Calculated properties

Er2Mg3In3 (space group Pmmm) was studied in r²SCAN+rVV10, where its K0 equals 59 GPa.
Within r²SCAN, tetragonal Hf4CN (space group No. 109) is found to have an atomic volume of 15.8 Å³ per atom.